| Formula | Symmetry | System | Theory | Remark | Result |
|---|---|---|---|---|---|
| amorphous In-Ga-Zn oxide (In:Ga:Zn = 5:1:6) | - | O atom (bonded to 2 In and 2 Zn; 3.18 Å from the defect) at an O vacancy holding one H (charge +1; as H on metal; the missing O was bonded to 1 In, 1 Ga and 2 Zn; nearest metals Zn at 1.9 Å, In at 2.0 Å, Ga at 2.9 Å, Zn at 3.5 Å and Zn at 3.6 Å) | r2SCAN | such values missed their lab check; a learned potential made the glass; includes a lasting rearrangement of the glass; the sign means little, as η is near 1 | oxygen-17 quadrupolar coupling C_Q -1.41 MHz; quadrupolar asymmetry parameter ηQ 0.91 |
| GaN with 8.33% cation-site In doping in the layered-hexagonal (h-BN-type) phase, layers held planar | - | fully relaxed Ga₄₄In₄N₄₈ supercell, one special quasi-random structure | HSE06 on r²SCAN+rVV10 geometries | not checked against measurements | total energy difference with respect to the wurtzite phase 474.3 meV per formula unit |
| one copper atom on an unsupported 1T-HfSe₂ monolayer with two selenium vacancies, one on each side, at the closest possible distance | - | adsorption site, 46-atom periodic sheet | r²SCAN+rVV10 | - | highest occupied molecular orbital (HOMO) energy with respect to the vacuum on the atom's side of the sheet -4.89 eV; LUMO energy relative to the vacuum level on the atom's side -4.79 eV |
| Al₂Cu | I4/mcm | point defect Oᵢ, energetically preferred site, O with 4 neighboring Al | r2SCAN | rough, from a coarse k-mesh | defect relaxation volume 5.5 Å3 |
| (100) surface of β-ZrF₄ | - | reaction Zr* + 4 F* + HI(g) → Zr vacancy + ZrF3I(g) + HF(g) at a top Zr atom (originally bonded to 6 F), 1.54 nm² supercell | rev-vdW-DF2//r²SCAN+rVV10 | r2SCAN+rVV10 missed its lab check on which materials etch | overall energy of reaction per atom etched 2.93 eV |
| melt-quenched amorphous InGaZnO₄ (quench rate 3 K/ps) | - | O atom (bonded to 1 In and 3 Zn at 1.90 to 2.32 Å), melt-quench model no. 3, without defects | r2SCAN | such values missed their lab check; a learned potential made the glass | oxygen-17 quadrupolar coupling C_Q -1.42 MHz; quadrupolar asymmetry parameter ηQ 0.26 |
| AlIr | Pm-3m | self-supporting film (orientation (110), thickness 0.42 nm), 2 ML thick | r2SCAN | not checked against measurements | energy ΔE above the bulk crystalline phase (T = 0 K) 0.943 eV per atom; surface excess energy based on nominal area at 0 K 2.38 J/m² |
| beta-Si₃N₄ | P6₃/m | (C(Si) + Hᵢ) complex, N↑ − N↓ equivalent to 1 μB at q = 0 and 0 μB at q = -1, higher-lying local minimum at q = 0 | HSE06 | it has rearranged away from the named sites; one charge is never the lowest (negative U); from an extrapolated curve; such barriers missed their lab check, and real ones can be far lower | classical hole trapping barrier from configuration-coordinate potential energy curves, defect charge -1 before capture 0.29 eV |
| reaction Ru(tmm)(CO)* → Ru(CO)* + tmm* on Al-terminated RuAl(100) | - | tmm: trimethylenemethane | harmonic transition-state theory on r²SCAN+rVV10//rev-vdW-DF2 | the same calculation in rev-vdW-DF2 missed its lab check on barriers; DFT didn't follow the whole path; an earlier saddle may be higher | log10(kf/s⁻¹) at 200 °C -0.2; log10(kf/s⁻¹) at 300 °C 1.9; log10(kf/s⁻¹) at 400 °C 3.4; common logarithm of the rate constant of the back reaction in s⁻¹ per site, at 300 °C and unit coverages 5.7 |
| gas-phase reaction Cu(OiPr) → Cu(OH) + propene | - | - | transition-state theory on ωB97M-V | not checked against measurements | log10 of the high-pressure-limit unimolecular rate constant k∞ in s⁻¹ at 200 °C -12.3; log10 of the high-pressure-limit unimolecular rate constant k∞ in s⁻¹ at 300 °C -7.7; log10 of the high-pressure-limit unimolecular rate constant k∞ in s⁻¹ at 400 °C -4.4 |
| gaseous InF(NH2)⁻ | - | singlet, anion of: amidofluoroindium | ωB97X-D3(BJ) | - | Hirshfeld charge on In -0.07 e; Hirshfeld charge on F -0.51 e; Hirshfeld charge of the amido ligand -0.43 e |
| ScSi | Cmcm | point defect Oᵢ | r2SCAN | - | ΔV_rel, 192-site supercell 6.3 Å3; nearest defect atom–Sc distance 2.11 angstrom; Bader charge of the O defect atom -1.39 e |